First-principles data

formula & case & functional & remark & energy change of reaction from isolated reactants to adsorbed products [eV] & energy of the separated products relative to the separated reactants [eV] \\
\hline
amorphous HfO$_2$ surface with an OH density of 6.7 nm⁻² & reaction O-[C5H10F3Si]* + Hf(NMe2)4 → O-Hf(NMe2)3* + [C5H10F3Si]NMe2 (Hf(NMe2)4 = tetrakis(dimethylamido)hafnium) at a full inhibitor layer of (dimethylamino)dimethyl(3,3,3-trifluoropropyl)silane (bound by SiMe2(C2H4CF3)(NMe2) + H* → SiC5H10F3* + C2H7N; 1.7 per nm²), 1.19 nm² surface unit cell & HSE06-D3(BJ)//r²SCAN+rVV10 & not checked against measurements; one patch of a glass that a learned potential made; other bonds change too & -0.72 & -0.37 \\